* low-density amorphous structure of InGaZnO4 at 4.75 grams per cubic centimetre, O atom (bonded to 2 In and 2 Zn; 3.76 Å from the defect) at interstitial H (charge +1; as a hydroxyl; nearest metals In at 2.6 Å, In at 2.6 Å, Ga at 2.8 Å, Zn at 3.4 Å and In at 3.5 Å): HSE06 on r2SCAN geometries (remark: such values missed their lab check; a learned potential made the glass) ¹⁷O quadrupolar coupling constant C_Q 2.62 MHz
* wurtzite AlN (P63mc), Re on Al's site, in its lowest form at each charge: r²SCAN (remark: not checked against measurements) relaxation volume at charge +1, Fermi level at the top of the valence band 4.4 Å3, relaxation volume at charge +1, Fermi level at the bottom of the conduction band 11.2 Å3, gradient of formation energy against tensile biaxial strain, (001) plane, charge +1, p-type limit (EF at VBM) -69 meV/%, strain sensitivity of the defect formation energy under [100] uniaxial tensile stress, signed minimum over orientations (q = +1, Fermi level at VBM) -34 meV/%, maximum strain derivative of the defect formation energy over orientations, uniaxial tension along [100], charge state +1, Fermi level at the VBM -14 meV/%